Compound, Symmetry, Functional, Remark, Magnetic moment [μB/atom]
Hg8Se7S, F-43m, DFT-HSE06, -, 0.0
CoReWB2, Imm2, DFT-r2SCAN, -, 0.0
catangasite (calcium tantalum gallium silicate), -, r²SCANh, -, 0.0
Ti3CO3, P21/m, DFT-r2SCAN, -, 0.0
CoSeBr, Pmmn, r²SCAN+rVV10, the magnetic order is undecided, 0.0
MnP-type iridium monosilicide, -, DFT-r2SCAN, -, 0.0
Hf3CAs, Cmcm, DFT-r2SCAN, -, 0.0
alpha-gallium(III) phosphate, P3121, DFT-r2SCAN, -, 0.0
Tl2Cd17, R-3m, DFT-r2SCAN, -, 0.0
ilmenite-type VCuO3, R-3, DFT-HSE06, -, 0.0
HT-PtTiGe, Pnma, DFT-r2SCAN, -, 0.0
Hg2MgS3, Imm2, r²SCAN+rVV10, -, 0.0